## hexagonal ordered Ge0.5Si0.5 (P-6m2)
r2SCAN meta-GGA results
volume: 21.3 Å^3/atom

## tetragonal Cu2CoGeSe4 (I-4)
r2SCAN meta-GGA results
volume: 21.3 Å^3/atom

## Mo3Zn2N (P4132)
r2SCAN meta-GGA results
volume: 12.9 Å^3/atom

## YbAuAs (P63/mmc)
r2SCAN meta-GGA results
volume: 21.7 Å^3/atom

## monoclinic Y6Si2PTe3 (C2/m)
r²SCAN+rVV10 results
volume: 26.7 Å^3/atom

## Na3CeAc2Se6 (C2/m)
r²SCAN+rVV10 results
volume: 29.1 Å^3/atom

## monoclinic AgAuTeS3 (P2_1/m)
r2SCAN meta-GGA results
volume: 23.4 Å^3/atom

## orthorhombic ZnGa3Al4 (Imm2)
r2SCAN meta-GGA results
volume: 17.1 Å^3/atom